| crystal | system | functional | remark | result |
|---|---|---|---|---|
| W(110) (clean surface) | reaction Hf(OiPr)4 → Hf(OiPr)3* + OiPr* (Hf(OiPr)4 = tetraisopropoxohafnium) at a full inhibitor layer of butanethiol (bound by BuSH → C4H9S* + ½ H2; 6.1 per nm²), less one molecule per cell,, 1.48 nm² supercell, gas pressure 10 Pa | transition-state theory on r²SCAN+rVV10 | not checked against measurements; from a constrained structure, not a true saddle; the final products' energy is unknown; the reference layer relaxed to a lower form; with estimated vibrations | log₁₀ of the net reaction rate per surface site (s⁻¹) at 150 °C, side reactions ignored -66.5; log₁₀ of the net reaction rate per surface site (s⁻¹) at 250 °C, side reactions ignored -54.9; log₁₀ of the net reaction rate per surface site (s⁻¹) at 350 °C, side reactions ignored -47.0 |
| amorphous HfO2 with 6.7 OH per nm² | reaction C8H11O2Si* + H* → C6H6 + C2H6O2Si* at a full inhibitor layer of trimethoxy(phenyl)silane (bound by SiPh(OMe)3 + H* → SiC8H11O2* + CH4O; 2.5 per nm²), 1.19 nm² cell | transition-state theory on ωB97M-V//r²SCAN+rVV10 | r2SCAN+rVV10 missed its lab check on layers' densities and losses; one patch of a glass that a learned potential made; other bonds change too; the loss may only thin the layer; with estimated vibrations | log₁₀ of the net reaction rate per surface site (s⁻¹) at 150 °C, side reactions ignored -8.0; log₁₀ of the net reaction rate per surface site (s⁻¹) at 250 °C, side reactions ignored -4.0; log₁₀ of the net reaction rate per surface site (s⁻¹) at 350 °C, side reactions ignored -1.2; log₁₀ of the net reaction rate per surface site (s⁻¹) at 450 °C, side reactions ignored 0.8 |
| Ru(0001) (clean surface) | reaction Ru(acac)3 → Ru(acac)2* + acac* (Ru(acac)3 = tris(acetylacetonato)ruthenium) at a full inhibitor layer of aniline (bound by aniline → C6H6N* + ½ H2; 1.9 per nm²), 1.57 nm² supercell, gas pressure 10 Pa | transition-state theory on rev-vdW-DF2//r²SCAN+rVV10 | not checked against measurements; an unconfirmed saddle; its electronic state is in doubt; the product can fall back, so it assumes a further step that takes 1 s; with estimated vibrations | log₁₀ of the net reaction rate per surface site (s⁻¹) at 150 °C, side reactions ignored -18.9; log₁₀ of the net reaction rate per surface site (s⁻¹) at 250 °C, side reactions ignored -18.9; log₁₀ of the net reaction rate per surface site (s⁻¹) at 350 °C, side reactions ignored -18.8 |
| clean (100)-oriented TiN surface | reaction Ru(tmm)(CO)3 → Ru(tmm)(CO)2* + CO* (Ru(tmm)(CO)3 = tricarbonyl(trimethylenemethane)ruthenium) at a full inhibitor layer of 1-octanethiol (bound by OctSH → C8H17S* + ½ H2; 5.6 per nm²), 1.78 nm² supercell, gas pressure 10 Pa | transition-state theory on rev-vdW-DF2//r²SCAN+rVV10 | not checked against measurements; from a constrained structure, not a true saddle; the final products' energy is unknown; with estimated vibrations | log₁₀ of the net reaction rate per surface site (s⁻¹) at 150 °C, side reactions ignored -82.0; log₁₀ of the net reaction rate per surface site (s⁻¹) at 250 °C, side reactions ignored -66.8; log₁₀ of the net reaction rate per surface site (s⁻¹) at 350 °C, side reactions ignored -56.4 |
| amorphous SiO2 after drying, with exposed, strained Si and a free OH coverage of 1.4 per nm² | reaction HfCl4 → HfCl3* + Cl* (opening one of the surface's Si-O bonds), 1.45 nm² supercell, gas pressure 10 Pa | transition-state theory on ωB97M-V//r²SCAN+rVV10 | r2SCAN+rVV10 missed its lab check on sticking probabilities; a higher saddle may lie on the way; one patch of a glass that a learned potential made; the slab has a lower form | log₁₀ of the net reaction rate per surface site (s⁻¹) at 150 °C, side reactions ignored 4.2; log₁₀ of the net reaction rate per surface site (s⁻¹) at 250 °C, side reactions ignored 4.1; log₁₀ of the net reaction rate per surface site (s⁻¹) at 350 °C, side reactions ignored 4.1; log₁₀ of the net reaction rate per surface site (s⁻¹) at 450 °C, side reactions ignored 4.0 |
| bare Cu(111) | reaction Hf(OiPr)4 → C12H27HfO4* + H* (by C-H scission; Hf(OiPr)4 = tetraisopropoxohafnium) at a full inhibitor layer of acetic acid (bound by AcOH → C2H3O2* + ½ H2; 6.7 per nm²), less one molecule per cell,, 1.48 nm² cell, gas at 10 Pa | transition-state theory on optB88-vdW//r²SCAN+rVV10 | not checked against measurements; assumes that the H is carried off; the inhibitors move aside, over an unknown barrier; with estimated vibrations | log₁₀ of the net reaction rate per surface site (s⁻¹) at 150 °C, side reactions ignored 0.6; log₁₀ of the net reaction rate per surface site (s⁻¹) at 250 °C, side reactions ignored -0.2; log₁₀ of the net reaction rate per surface site (s⁻¹) at 350 °C, side reactions ignored -0.7 |
| non-crystalline Al2O3 with 7.2 surface OH groups per square nanometer | reaction [C2H3O2]* + MoF6 → F* + [C2H3O2]MoF5* at a full inhibitor layer of acetic acid (bound by AcOH + OH* → C2H3O2* + H2O; 5.4 per nm²), 1.11 nm² supercell, gas pressure 10 Pa | transition-state theory on r²SCAN+rVV10 | not checked against measurements; from a constrained structure, not a true saddle; one patch of a glass that a learned potential made; other bonds change too; the constraint may raise the top; the product can fall back, so it assumes a further step that takes 1 s; the reference layer relaxed to a lower form; the slab has a lower form; with estimated vibrations | log₁₀ of the net reaction rate per surface site (s⁻¹) at 250 °C, side reactions ignored -25.5; log₁₀ of the net reaction rate per surface site (s⁻¹) at 400 °C, side reactions ignored -23.0; log₁₀ of the net reaction rate per surface site (s⁻¹) at 550 °C, side reactions ignored -21.3 |